Calculations on tetragonal Fe₄Ti₂GeSb (P4/mmm, No. 123) (double counting: fixed, bands: pbesol, kelvin: 600) with PBEsol+DMFT at 600 K with a fixed double counting yield a magnetic ions' share of the states at the poorer edge of the gap by DMFT, taken as 0 if there is no gap or a wide band sets it of 0.00 %.
With r2SCAN+rVV10, we obtain for Pt2TiSiS6 (Cmc21) an energy of formation of -0.84 eV per atom.
With DFT (r2SCAN), we obtain for a (011̄5)-oriented rhombohedral PdMn₃ surface (R3̄m, No. 166) a surface energy of 1.66 J/m².
Calculations on rhombohedral CoB₂O₆FN (R3, No. 146) with r2SCAN+U+rVV10 yield a density of 2.99 g/cm³ and an energy above competing phases of 45 meV/atom.